[LDA] alpha-CaB2H8 (space group Fddd), neutral H vacancy (site 1 of 2), 44-atom cell: cell spin magnetic moment = 1 μ_B, maximum local spin moment = 0.379 μ_B
[WC] TiGaF5 (space group C2/c), neutral F vacancy (site 3 of 3), 28-atom cell: cell spin magnetic moment = 1 μ_B, maximum local spin moment = 0.295 μ_B